compound & space group & case & functional & surface energy per unit area [J/m2] \\
\hline
GeO2 & Pnma & (100) surface, 4.8 Å film & MACE-MPA-0+D3(BJ) (machine-learned potential) & 1.07 \\